Computed values

gas-phase reaction SiCl4 + (CH3)3CNH2 → SiCl3NHC(CH3)3 + HCl; ωB97X-D3(BJ); r(Si–N) for the bond formed in the first product 1.68 Å; Mayer bond order (MBO) of the newly formed Si–N bond in the first product 1.31; net atomic charge of Si in the first product by Hirshfeld partitioning 0.38 e; H-Cl distance (new bond, second product) 1.28 Å; Mayer bond order between the newly bonded H and Cl atoms in the second product 0.99
Ru in Fm-3m, no. 225, cleavage along the (100) plane, cut across the 1.89 Å interlayer gap; r2SCAN+rVV10 on r2SCAN geometries (remark: not checked against measurements; r2SCAN probably overstates the clean faces' magnetism); relaxed cleavage energy (sum over both faces, 1×1 cell) 7.30 J/m²; rigid decohesion energy (sum over both surfaces, no relaxation) 7.60 J/m²; rigid-block cohesive strength estimated at the separation of maximum traction in r2SCAN 45.9 GPa
gas-phase dissociative electron attachment e⁻ + MoMe(CO) → Mo(CO) + CH3⁻; CCSD(T)//ωB97X-D3(BJ) (remark: not checked against measurements); thermochemical threshold at 0 K 2.60 eV
unpassivated, adsorbate-free p(2x2) Si0.5Ge0.5(100) with buckled surface dimers, reaction SiH2Cl2 → SiH2Cl* + Cl*, supercell area of 1.22 nm²; r2SCAN+rVV10 (remark: this method missed its lab check on barriers; a lower path may exist; one random arrangement of the alloy); energy of the transition state with respect to the separated reactants -0.29 eV